Calculated properties

Formula & Symmetry & Case & Theory & Result & experimental value \\
\hline
Na9ScMo6O24 & R-3 & (11-20) surface & r2SCAN & ionization potential 7.04 eV & - \\
1T''-niobium(IV) telluride & - & - & optB86b-vdW & density 7.36 g/cm³; energy above competing phases -52 meV/atom; states at Fermi level 0.40 per eV per atom & density = 7.6 g/cm³ \\
BaTh3As4 & R-3m & - & r2SCAN+rVV10 & volume 29.1 Å³ per atom & - \\
TiReSi (titanium rhenium silicide) & P$\bar{6}$2m, No. 189 & - & r2SCAN & root-mean-square Fermi velocity 3.79 10⁵ m/s; plasma frequency along a 1.74 eV; plasma frequency along b 1.74 eV; plasma frequency along c 3.15 eV & - \\